At the optB88-vdW level, zinc blende MoN shows a near-Fermi-level density of states (DOS, window half-width ≈ 0.2 eV) of 1.044 states/eV per atom and an average electron speed at the Fermi level of 3.840 10⁵ m/s.